First-principles data

[WC] LaYH₆O₆ in P6̄ (remark: doubtful: it includes the strain energy of another functional's geometry): energy of mixing from LaH3O3 and YH3O3 in the P63/m structure = 11.62 meV/atom